First-principles data

GGA-PBEsol run on plutonium in Fddd, (110) surface, slab thickness = 10.3 Å finished: E_surf = 2.02 J/m²
r²SCAN run on Ag2Zn8Ga in C2/m, (001) surface, slab thickness = 19.0 Å finished: E_surf = 0.95 J/m²
r²SCAN run on MgPbSSe in P-6m2, (11-20) surface, slab thickness = 9.9 Å finished: E_surf = 0.44 J/m²
r²SCAN run on BaPtGa in P4/nmm, (100) surface, slab thickness = 9.3 Å finished: E_surf = 0.63 J/m²
r²SCAN+rVV10 run on RbKZn2P2 in P-3m1, (11-20) surface, slab thickness = 6.1 Å finished: E_surf = 0.68 J/m²
r²SCAN run on MnCo4Ga5 in P4/mmm, (110) surface, slab thickness = 4.0 Å finished: E_surf = 1.36 J/m²
PET-MAD-S 1.6 (machine-learned potential) run on Ta2MoO6 in P42/mnm, (001) surface, 12.8 Å film finished: E_surf = 2.37 J/m²
LDA+SOC run on VWRu in P4/nmm, (100) surface, 4.5 Å film (remark: doubtful: it includes the strain energy of another functional's geometry) finished: E_surf = 3.55 J/m²
EAM (force field) run on Co2Pd2Ni in R3m, (11-20) surface, slab thickness = 6.5 Å finished: E_surf = 1.86 J/m²
SevenNet-l3i5 (machine-learned potential) run on Ir2PdSn4 in R-3m, (10-11) surface, 10.8 Å film finished: E_surf = 0.62 J/m²
PET-OMAD-S (machine-learned potential) run on Ti6C2N in P4_2/mnm, (101) surface, slab thickness = 8.7 Å finished: E_surf = 2.96 J/m²
HSE run on Ag8Al in I4/mmm, (100) surface, slab thickness = 8.5 Å (remark: doubtful: it includes the strain energy of another functional's geometry) finished: E_surf = 0.94 J/m²
GGA-PBEsol run on ordered Cd0.6Hg0.4Te in Imm2, (100) surface, slab thickness = 4.6 Å finished: E_surf = 0.20 J/m²
GGA-PBEsol run on InAl3As3Sb in Cm, (010) surface, slab thickness = 4.2 Å finished: E_surf = 0.56 J/m²
r²SCAN+SOC run on Ba2MgBi2 in Cmc21, (110) surface, 14.4 Å film (remark: doubtful: it includes the strain energy of another functional's geometry) finished: E_surf = 0.65 J/m²
GGA-PBEsol run on Ga2Al3PAs4 in R3m, (11-20) surface, slab thickness = 6.0 Å finished: E_surf = 0.83 J/m²